[PET-OMat-S (machine-learned potential)] InGaNAs (space group Pmc2_1, orthorhombic): lowest optical phonon at the zone centre (negative if imaginary) = 61.69 cm⁻¹
[vdW-DF2] W3TiN4 (space group P3m1, trigonal): density of states within about 0.2 eV of the Fermi level = 0.490 states/eV per atom